When tetragonal Ba2SrCaZr4O12 in No. 139 is calculated with AM05 (remark: doubtful: it includes the strain energy of another functional's geometry), the energy of mixing from BaSrZr2O6 and BaCaZr2O6 in the P4/mmm structure is 0.370 meV/atom.